an adlayer of RuCp on Ru/Si-terminated CsCl-type RuSi(110), 1.7 nm² cell | optB88-vdW//rev-vdW-DF2 (remark: not checked against measurements; a forced packing, past saturation) | mean formation energy per adsorbate at 4.7 per nm², against Ru(s), CH₄(g) and H₂(g): 6.00 eV
β-Si3N4(0001) with 6.0 NH2 and 6.0 NH per nm², band of the N-H stretch of hydrogen-bonded NH bonded to two Si (the higher in wavenumber of 2 such; one mode per cell) at the reacting site after the step N-H* + SiMe3Cl → N-SiMe2Cl* + CH4, 1.5 nm² cell | r2SCAN+rVV10 (remark: such values missed their lab check in r2SCAN+rVV10; the product may have lower forms; rough for a hydrogen-bonded group) | anharmonic vibrational frequency in the Morse approximation: 3134 cm-1
rutile magnesium fluoride in P4₂/mnm, no. 136, N interstitial defect | HSE06 (remark: this charge state isn't settled) | d_min(N–F), q = +3: 1.35 Å | d_min(N–F), q = +2: 1.35 Å | d_min(N–F), q = +1: 1.33 Å | d_min(N–F), q = 0: 1.44 Å | d_min(N–F), q = -1: 1.56 Å | d_min(N–Mg), q = -3: 2.03 Å
polar orthorhombic (Pca21) HfO2 with Zr on 25% of the cation sites, with the dopants filling adjacent cation planes in turn, normal to the polar phase's a axis, stress-free, Hf24Zr8O64 cell, single domain, axis 1 the long one and 3 along the polarization as counted from fluorite | r2SCAN+rVV10 | frozen-ion piezoelectric constant e33: 0.63 C/m2 | e33 − e33^(0), with e33^(0) the clamped-ion term: -2.10 C/m2 | clamped-ion elastic stiffness constant c33: 446 GPa
gaseous InMe2(OMe), name: methoxodimethylindium | ωB97X-D3(BJ) | zero-point energy: 3.062 eV
an isolated pair of neutral H and Sc atoms, lowest electronic state found, the interaction energy over the bare nuclei's repulsion | scalar-relativistic r2SCAN (remark: not checked against measurements) | screening function of the repulsive pair potential at 0.25 Å: 0.300 | screening function of the repulsive pair potential at 0.3 Å: 0.251 | screening function of the repulsive pair potential at 0.35 Å: 0.208 | screening function of the repulsive pair potential at 0.4 Å: 0.171 | screening function of the repulsive pair potential at 0.45 Å: 0.140 | screening function of the repulsive pair potential at 0.5 Å: 0.116
bare monoclinic ZrO₂(1̄11) substrate, ordered monolayer of the amine C12H27N (R-NH2 → RNH2*, R = dodecyl), 4.51 molecules/nm², 2 per cell | r2SCAN+rVV10 on rev-vdW-DF2 geometries (remark: this kind of calculation missed its lab check; such changes were mostly too negative) | WF shift vs. uncoated substrate (flat-band vacuum-level step): -2.39 eV
Br + Te system (two neutral atoms in free space), lowest state found, impact parameter b = 0, vs. E_cm | scalar-relativistic ωB97M-V (remark: not checked against measurements) | minimum internuclear distance at a collision energy of 1000 eV: 0.681 Å | minimum internuclear distance at a collision energy of 3000 eV: 0.4786 Å
a-InGaZnO (In:Ga:Zn = 1:3:6), O vacancy (charge +1; the missing O was bonded to 1 Ga and 2 Zn; nearest metals Zn at 1.8 Å, Ga at 1.8 Å, Ga at 2.8 Å, Zn at 2.9 Å and Zn at 3.4 Å) | LAK on r2SCAN geometries (remark: not checked against measurements; a learned potential made the glass; it may ionize in a larger cell; this form is never the stable one in HSE06) | standard deviation of the full EPR spectrum due to In, Ga and H hyperfine splittings: 35.1 mT | rms width of the whole ESR spectrum from In, Ga and H hyperfine coupling with the dominant nucleus omitted: 11.7 mT | spin-density participation ratio normalised to a cell of about 150 atoms: 0.070
gaseous SiBr3I, name: tribromoiodosilane | PBE0-D3(BJ)//ωB97X-D3(BJ) | IE_v: 9.69 eV | adiabatic ionization energy: 9.52 eV
(2×2)-O/Ru(0001) (0.25 ML, hcp hollow), surface Ru atom (bonded to 9 Ru, and to S of the adsorbate; 1.2 Å below the adsorbate-free surface's top heavy atom) beside intact adsorbed thiophene, areal coverage of 0.99 per square nanometer | PBEsol ΔSCF on r2SCAN+rVV10 geometries (remark: its lab check passed, but had no case like this; partly dissociated, with a bond stretched by over 18%; a bond of the surface opens) | Ru 3d5/2 BE (vs. E_F, one-point calibration to experiment): 279.87 eV | Ru 3d5/2 core-level shift with respect to the substrate line: -0.13 eV
V + Te system (two neutral atoms in free space), zero of energy at infinitely separated atoms, lowest electronic state obtained | scalar-relativistic PBE0 (remark: not checked against measurements) | pair potential V(r) at r = 1.3 Å: 49.02 eV | pair potential V(r) at r = 1.4 Å: 32.25 eV | pair potential V(r) at r = 1.5 Å: 20.71 eV | pair potential V(r) at r = 1.6 Å: 12.72 eV | pair potential V(r) at r = 1.8 Å: 3.323 eV | pair potential V(r) at r = 2 Å: -0.956 eV
gaseous SeI4, name: selenium tetraiodide | CCSD(T)//ωB97X-D3(BJ) (remark: not checked against measurements; probably a little low, as the bonds to iodine come out too short) | vertical first electron affinity: 2.68 eV | vertical detachment energy (VDE) of the structurally rearranged anion: 3.66 eV
Lu-Au compound LuAu₂ in I4/mmm, no. 139 | PBEsol | cell parameter a: 3.615 Å | unit-cell parameter c: 8.847 Å [observed: a = 3.623, c = 8.875 Å (MoSi2 type)]
CH₂CHCH₂(ads) on O-precovered Mo(110) with an O areal density of 10.7 × 10^14 cm⁻², slab cell with a surface area of 1.12 nm² | r2SCAN+rVV10//rev-vdW-DF2 (remark: the same calculation in rev-vdW-DF2 missed its lab check on clean surfaces; the layer rearranges into a higher form than its reference, and a lower one may exist; the layer has a lower arrangement that the search missed) | formation energy referenced to gas-phase CH₄ and H₂: 1.96 eV | change in adsorbate binding energy from the clean surface (positive = weakened, negative = strengthened): 0.74 eV
the gas-phase ion-pair formation e⁻ + SiF2(NCO) → SiF2⁺ + NCO⁻ + e⁻ | B2GP-PLYP-D3(BJ)//ωB97X-D3(BJ) (remark: not checked against measurements) | reaction threshold energy from thermochemistry at 0 K: 10.17 eV
tetragonal-phase (P4mm) PbTiO₃(001) with RuO₂-terminated SrRuO₃(001) top and bottom contacts shorted together, 17 cation planes thick, ending in PbO, cubic perovskite SrRuO3 strained to fit the film, abrupt single-domain model, with Sr in place of all the outermost cations at its top interface, at the bottom electrode | RPBE on r2SCAN+rVV10 geometries (remark: the same calculation in r2SCAN+rVV10 missed its lab check; carriers spilled into the film in r2SCAN+rVV10, so barriers and fields reflect a pinned band edge, not the interface; sensitive to spin; a band edge is near the Fermi level in r2SCAN+rVV10, so carriers may spill into the film; includes any change in the interface's bonding) | Φ_n(P away from electrode) − Φ_n(P toward electrode): 0.93 eV
normal-density amorphous SiO₂ prepared by bond switching with a single Al interstitial, charge q = +1, E_F − E_VBM = E_g/2, mean of the per-cell minimum-energy sites | r2SCAN+rVV10 on r2SCAN geometries (remark: not checked against measurements; the glass is a bond-switching model) | solution energy relative to bulk Al: 0.95 eV | incorporation energy relative to an isolated Al atom: -2.79 eV
gaseous TaOCl2⁻, singlet, anion of: dichlorooxotantalum | PBE0-D3(BJ)//ωB97X-D3(BJ) | singlet–triplet electronic energy gap (E_T − E_S): 0.15 eV
clean W(110) surface, tetrakis(dimethylamido)hafnium adsorbed on a full inhibitor layer of benzenethiol (bound by PhSH → C6H5* + S* + ½ H2; 2.0 per nm²), in-plane cell area 1.48 nm² | r2SCAN+rVV10 | d_min(H_molecule–W_surface): 3.08 Å | height of the precursor's Hf relative to the undisturbed layer's topmost non-H atom: 3.6 Å | adsorbate net charge from Bader analysis: 0.01 e
O on S's site in free-standing monolayer SnS (puckered) | HSE06 (remark: the defect holds the carrier little better than the perfect sheet does; the carrier is lower when delocalised; the same atoms are lower as another defect; one charge is never the lowest in HSE06 (negative U); such values missed their lab check) | charge-state transition level (1−/2−) referenced to the VBM: 2.22 eV | charge-state transition level (1−/2−) under the CBM: 0.01 eV | vacuum-aligned ε(-1/-2): -2.99 eV
4H-SiC in P63mc, As on Si's site next to B on C's site, 4H polytype, charge 0, on the C site with 4 Si at 1.89 Å and the Si site with 4 C at 1.89 to 1.90 Å, atom: As with 1 B at 1.93 Å and 3 C at 1.94 to 1.95 Å, part of the defect | r2SCAN ΔSCF (remark: such values missed their lab check) | As 3d core-level binding energy shift relative to substitutional As on the Si site in charge state +1: -1.10 eV | As 3d BE shift due to initial-state effects, relative to the As-on-Si defect at q = +1: -1.09 eV | final-state component of the As 3d CLS (vs. As_Si with q = +1): -0.01 eV
HfHN on Hf/N-terminated HfN(100) | rev-vdW-DF2 (remark: this method missed its lab check; the program warned about an electronic state) | formation energy referenced to solid Hf and gas-phase NH₃ and H₂: -0.40 eV
amorphous Ga-Zn oxide (Ga:Zn = 5:1), Ga atom (neighbours O at 1.82, 1.83 and 1.89 Å; nearest metal Ga at 2.66 Å; 4.67 Å from the defect) with the most spin in its sphere at an O vacancy holding one H (charge 0; as H on metal; the missing O was bonded to 2 Ga and 2 Zn; nearest metals Zn at 1.8 Å, Ga at 1.9 Å, Zn at 2.2 Å, Ga at 2.3 Å and Ga at 3.2 Å) | r²SCAN (remark: not checked against measurements; a learned potential made the glass; this method's Ga and In couplings were 30 to 70% too small in two measured radicals; the isotropic part lacks core polarization; this form is never the stable one in HSE06) | ⁶⁹Ga isotropic hyperfine coupling constant: 1588 MHz | smallest-magnitude principal value of the ⁶⁹Ga hyperfine tensor: 1514 MHz | intermediate-magnitude principal value of the ⁶⁹Ga hyperfine tensor: 1520 MHz | principal ⁶⁹Ga hyperfine coupling constant of largest magnitude: 1730 MHz
Re2Al in I4/mmm, jump of one host Re atom into a neighboring Re vacancy, 3.24 Å jump with fractional vector 0, 0, 0.34 | PBEsol + a wind-force scattering model (remark: the same calculation in r2SCAN missed its lab check; its sign is often wrong in transition metals) | electron-wind coefficient K = Z*_wind ρ for current along the jump (negative for a push along the electron flow): -733 μΩ cm
monoclinic hafnium oxide, O self-interstitial, μ_tot(q = +2) = 0 μB, μ_tot(q = +1) = 1 μB | HISS | mass-weighted structural difference ΔQ = (Σ m_i ΔR_i²)^½ between charge states +2 and +1: 5.13 amu^½ Å | maximum displacement of any atom between the q = +2 and q = +1 geometries: 0.55 Å
uncovered (111) face of CoSi₂ with a terminal silicon–cobalt–silicon trilayer, surface Co atom (bonded to 7 Si, and to Si of the adsorbate; 0.4 Å below the adsorbate-free surface's top heavy atom) beside reacted SiMeCl3 (split into CH3Cl2Si (on Co and Si) and Cl (on Co and Si)), areal coverage of 0.91 per square nanometer | PBEsol ΔSCF on r2SCAN+rVV10 geometries (remark: its lab check passed, but had no case like this; other products may be lower) | Co 2p3/2 core-level shift with respect to the substrate line: 0.24 eV
a-InGaZnO (In:Ga:Zn = 1:1:4), Ga atom (bonded to 4 O at 1.81 to 1.87 Å) (the lower in coupling of 2 such), melt-quench model no. 3, without defects | r2SCAN with semicore states (remark: such values missed their lab check; a learned potential made the glass) | ⁷¹Ga quadrupolar coupling constant C_Q: -12.3 MHz
Ti(OMe)4 adsorbed on amorphous Al2O3 with 7.2 OH per nm², coverage 0.90 × 10¹⁴ cm⁻², molecular state | r2SCAN+rVV10 (remark: not checked against measurements; one small patch, and a learned potential made the glass; counts from the monomer, though the vapour can be largely dimers; the surface is metastable, as it has a lower form) | adsorption energy, defined as E(adsorbate/surface) − E(surface) − E(free adsorbate): -1.99 eV
gas-phase reaction TiCp(NMe2)3 + H2 → TiCpH(NMe2)2 + HNMe2 | PBE0-D3(BJ) (remark: not checked against measurements) | 298 K reaction enthalpy: 62.7 kJ/mol | molar reaction entropy Δ_rS_m at 298 K and 1 bar: 54 J/(mol K)
ordered In₀.₁₂₅Al₀.₈₇₅N in Cm, no. 8, Mn substitutional on Al, at the 4b lattice site of an ordered alloy, with 4 nitrogen neighbours averaging 1.90 Å from the site, manganese at a chemical potential of -1.12 eV and aluminum at -3.06 eV, taking the pure elements as zero | r2SCAN with HSE06 band edges (remark: not checked against measurements) | E_f(q = +2, E_F = E_VBM): -1.50 eV | E_f(q = +1, E_F = E_VBM): -0.58 eV | E_f(q = 0, E_F = E_VBM): 0.99 eV | E_f(q = -1, E_F = E_VBM): 3.58 eV | E_form (E_F at midgap): 0.99 eV
cubic boron arsenide, Sn substitutional on B, charge +1, atom: As with 3 B at 2.05 Å and 1 Sn at 2.43 Å, 2.4 Å from the defect | HSE06 ΔSCF on r2SCAN geometries (remark: such values missed their lab check) | As 3d binding energy shift with respect to the pristine bulk: 0.47 eV